Calculations on an unsupported (110) film with a thickness of 0.75 nm, made of cobalt disilicide (space group Fm3̄m) (4-atomic-layer slab, ordered N adsorption on the top side at a coverage of 5 × 10¹⁴ atoms/cm²) with DFT-r2SCAN (remark: not checked against measurements) yield an energy of adsorption per nitrogen atom from 1/2 N₂, negative when bound, neglecting zero-point vibrations of -0.06 eV. Calculations on an unsupported (100) film with a thickness of 1.16 nm, made of iridium (space group Fm3̄m) (6-atomic-layer slab, ordered N adsorption on the top side at a coverage of 6.7 × 10¹⁴ atoms/cm²) with PBEsol on rescaled r2SCAN geometries (remark: not checked against measurements) yield an energy of adsorption per nitrogen atom from 1/2 N₂, negative when bound, neglecting zero-point vibrations of -0.22 eV. Calculations on a free-standing 0.62 nm thick (111) film of NiSi2 (space group Fm-3m) (6 atomic layers, both faces Si-terminated and cut 0.78 Å above the next Ni layer, with 8 N atoms/nm² adsorbed in an ordered layer on the top face) with DFT-r2SCAN (remark: not checked against measurements; the adsorbed layer is unstable against desorbing as molecules) yield an energy of adsorption per nitrogen atom from 1/2 N₂, negative when bound, neglecting zero-point vibrations of 1.33 eV. Calculations on an unsupported (001) film with a thickness of 0.78 nm, made of molybdenum disilicide (space group I4/mmm) (6-atomic-layer slab, Si-terminated on both sides, unrelaxed spacing of 1.29 Å to the subsurface Mo layer, ordered N adlayer of 9.7 atoms/nm² on the top surface) with RPBE on rescaled r2SCAN geometries (remark: not checked against measurements) yield an energy of adsorption per nitrogen atom from 1/2 N₂, negative when bound, neglecting zero-point vibrations of -0.15 eV. Calculations on an unsupported (100) film with a thickness of 1.29 nm, made of nickel monoaluminide (space group Pm3̄m) (9 atomic layers, Al-terminated on both sides, ordered N adlayer of 6.1 atoms/nm² on the top surface) with DFT-r2SCAN (remark: not checked against measurements) yield an energy of adsorption per nitrogen atom from 1/2 N₂, negative when bound, neglecting zero-point vibrations of -1.24 eV. Calculations on an unsupported (110) film with a thickness of 2.9 nm, made of molybdenum (space group Im3̄m) (13-atomic-layer slab, ordered N adsorption on the top side at a coverage of 7.1 × 10¹⁴ atoms/cm²) with DFT-r2SCAN (remark: not checked against measurements) yield an energy of adsorption per nitrogen atom from 1/2 N₂, negative when bound, neglecting zero-point vibrations of -1.66 eV. With RPBE on rescaled r2SCAN geometries, we obtain for a free-standing 1.75 nm thick (0001) film of MoP (space group P-6m2) (11 atomic layers, both faces Mo-terminated, with 5.5 N atoms/nm² adsorbed in an ordered layer on the top face) (remark: not checked against measurements) an energy of adsorption per nitrogen atom from 1/2 N₂, negative when bound, neglecting zero-point vibrations of -1.54 eV. With RPBE on rescaled r2SCAN geometries, we obtain for an unsupported (111) film with a thickness of 3.07 nm, made of scandium trialuminide (space group Pm3̄m) (13-atomic-layer slab, ordered N adsorption on the top side at a coverage of 3.5 × 10¹⁴ atoms/cm²) (remark: not checked against measurements) an energy of adsorption per nitrogen atom from 1/2 N₂, negative when bound, neglecting zero-point vibrations of -0.92 eV.